First-principles data

TlNpGeSe₃ (P2₁/m), 237Np Mössbauer spectrum by r2SCAN+rVV10 -> isomer shift at Np nuclei (NpAl₂ standard) 21 mm/s
Ra2Cu2NpSe5 (C2/m), 237Np Mössbauer spectrum by r2SCAN+rVV10 -> isomer shift at Np nuclei (NpAl₂ standard) 6 mm/s
Cs₂RbNpBr₆ (P2₁/c), 237Np Mössbauer spectrum by r2SCAN -> isomer shift at Np nuclei (NpAl₂ standard) 29 mm/s
In5Np2Cl12 (C2/m), 237Np Mössbauer spectrum by r2SCAN -> isomer shift at Np nuclei (NpAl₂ standard) 32 mm/s